Calculated properties

monoclinic HfO2 [P21/c], W on Hf's site next to interstitial H, charge 0, spin 1/2, about C1 symmetry, nucleus: Hf with 7 O at 2.04 to 2.26 Å, 3.34 Å from the atom with the most spin by DD-PBE0 on HSE06 geometries (remark: hardly checked against measurements for such a metal; the isotropic part lacks core polarization) => isotropic component of the ¹⁷⁷Hf hyperfine tensor 9.44 MHz, axial part (A∥ − A_iso)/2 of the ¹⁷⁷Hf hyperfine tensor -0.29 MHz